Computed values

* Ge3 Mo1 Si1 W1 in Cm: HSEsol calculated band gap 0.00 eV
* Al3 Ir1 Ta2 in P63/mmc: HSE06 electronic density of states near the Fermi level (within about 0.4 eV) 0.432 states/eV per atom
* SrPt3Ga2 in P6/mmm: HSE06 electronic density of states near the Fermi level (within about 0.4 eV) 0.225 states/eV per atom
* Al1 In2 La6 in P-62m, (10-10)-oriented surface, 21.9 Å thin film: HSE06 calculated band gap 0.00 eV
* germanium telluride in P3m1, atomically thin sheet, 2L: r2SCAN+rVV10 cleavage energy 0.32 J m-2
* Ag1 Cu1 Sn8 in C222: WC (remark: doubtful: it includes the strain energy of another functional's geometry) mixing enthalpy with respect to Ccce AgSn4 and Ccce CuSn4 0.421 meV/atom
* Cu1 Fe2 Sc1 Zr2 in I4mm: v2-sregTM (remark: doubtful: the average over energy may be far from the value at the Fermi level itself, and can even change the other way) electronic density of states near the Fermi level (within about 0.4 eV) 0.660 states/eV per atom
* Ga3 S4 in I41/amd, substitutional zinc on the gallium site (Zn_Ga) (4-fold site), 1 of 12 replaced: PET-OMat-S (machine-learned potential) energy of substitution -0.83 eV
* Ba2 Cu1 O3 in Immm, substitutional cobalt on the copper site (Co_Cu), 1 of 5 replaced: r²SCAN lattice parameter along the a axis 3.781 Å, b lattice parameter 4.222 Å, unit cell dimension c 12.94 Å, average distance from the dopant site to its 4 nearest neighbors 1.846 Å, ΔV_atom/V_atom 1.159 %
* Fe1 Ni3 Pd3 Pt1 in P-4m2: r²SCAN lattice parameter along the a axis 3.720 Å, unit cell dimension c 7.608 Å
* Be1 Hg1 S4 Zn2 in R3m, substitutional copper on the zinc site (Cu_Zn) (site 2 of 2), 1 of 8 replaced: PBEsol energy of substitution 1.28 eV
* Cl2 Cs2 F2 Pb1 in I4/mmm, (100)-oriented surface, 7.3 Å thin film: N12-SX (remark: doubtful: it includes the strain energy of another functional's geometry) specific surface energy 0.21 J m-2
* Y9Al3SO2 in P-3m1: HSE06 calculated band gap 0.00 eV
* Al2InGaTeSe3 in Pm: PET-MAD-S 1.6+D3(BJ) (machine-learned potential) mean atomic volume 27.1 Å³/atom
* Zr2Zn3Al3 in Pmmm, Sc substituting for Zr, 1 in 8: r²SCAN (remark: doubtful) energy of substitution 0.23 eV
* Bi2 Li4 Sr1 in R-3m: PBEsol lowest optical-branch frequency at the BZ center (negative for an imaginary mode) 47.66 1/cm
* double perovskite strontium aluminum niobate, substitutional molybdenum on the aluminum site (Mo_Al), 1 of 4 replaced: LDA (remark: doubtful: it includes the strain energy of another functional's geometry) energy of substitution 4.67 eV
* Cd1 Pb2 S1 Se2 in Imm2: OFR2 calculated direct band gap 1.224 eV
* zinc blende gallium phosphide, substitutional bismuth on the phosphorus site (Bi_P), 6.25% Bi-doped: WC calculated largest energy gap near the Fermi level 1.050 eV, calculated energy of the lowest unoccupied state relative to the highest occupied state 1.050 eV [observed: undoped GaP (F-43m): band gap 2.26 eV (approximate)]
* 2H-tungsten ditelluride in P63/mmc, atomically thin sheet, 2L: PBE0@PBE ionisation energy 5.19 eV
* Ge2 Si3 in I-4m2: r²SCAN calculated largest energy gap near the Fermi level 0.647 eV, calculated energy of the lowest unoccupied state relative to the highest occupied state 0.647 eV
* RuIr3S8 in R-3: r²SCAN calculated band gap 0.00 eV
* Ga4 Mg1 O7 in C2/c, substitutional sodium on the magnesium site (Na_Mg), 1 of 4 replaced: PBEsol total spin magnetic moment of the cell 1 μB, max. atomic spin moment m_s 0.211 μB
* Y3PdNiCuAl3 in P3, neutral Ni-on-Al antisite, 27-atom cell, from the pure elements: HSE06 (remark: doubtful: it includes the strain energy of another functional's geometry) energy of formation 1.09 eV
* Al2 Ga5 P4 Sb3 in Cm, substitutional sulfur on the antimony site (S_Sb) (site 2 of 3), 1 of 9 replaced: r²SCAN lattice parameter along the a axis 7.040 Å, b lattice parameter 4.057 Å, unit cell dimension c 23.36 Å, average distance from the dopant site to its 4 nearest neighbors 2.448 Å, ΔV_atom/V_atom -1.100 %
* LiScSi2O6 in C2/c, S substituting for O (4-fold site), 1 in 24: HSE06 lattice parameter along the a axis 10.03 Å, b lattice parameter 9.039 Å, unit cell dimension c 5.391 Å, average distance from the dopant atom to the nearest neighboring atom 2.064 Å, ΔV_atom/V_atom 3.510 %
* Cu1 Ni1 Rh1 Zn1 in F-43m, (110)-oriented surface, 4.1 Å thin film: PBEsol magnetization M 0.21 μ_B/atom
* Co3 Cs1 O6 in C2/m, neutral cobalt-site vacancy (V_Co) (site 2 of 2), 30 atoms/cell: HSE06 electronic density of states near the Fermi level (within about 0.4 eV) 0.038 states/eV per atom, spin polarization near the Fermi level -90.21 %, total spin magnetic moment of the cell 9 μB, max. atomic spin moment m_s 1.062 μB
* H1 Ni2 in P-3m1: OFR2 electronic density of states near the Fermi level (within about 0.4 eV) 1.384 states/eV per atom, spin polarization near the Fermi level -20.62 %, max. atomic spin moment m_s 0.166 μB
* cesium uranate in Cmmm, neutral uranium-site vacancy (V_U), 28 atoms/cell: PBE0 calculated energy of the lowest unoccupied state relative to the highest occupied state 1.431 eV, total spin magnetic moment of the cell 6 μB, max. atomic spin moment m_s 0.936 μB
* ScTi2Ru3 in P4/mmm, (101) surface, 11.7 Å film: HISS electronic density of states near the Fermi level (within about 0.2 eV) 0.290 states/eV per atom
* Cu3SnSb in P21/m: r²SCAN enthalpy of formation 0.12 eV/atom